DFT results

Crystal & Symmetry & System & Theory & Quadrupole coupling eQVzz/h of ⁶⁹Ga [MHz] & Field-gradient asymmetry η & Net spin on the atom (in its Voronoi cell) [electrons] & Net s spin on the atom (in its PAW sphere) [electrons] & Net p spin on the atom (in its PAW sphere) [electrons] \\
\hline
wurtzite GaN & P63mc & Cr on Ga's site, charge 0, spin 3/2, about C1 symmetry, nucleus: Ga with 4 N at 1.94 to 1.96 Å, 3.16 Å from the atom with the most spin & hybrid DFT (HSE06) & 4.79 & 0.13 & 0.004 & 0.003 & 0.003 \\